Computed values

At the GGA-PBEsol level, K5Li3O4 in P-43m shows an electron effective mass of 0.44 electron masses.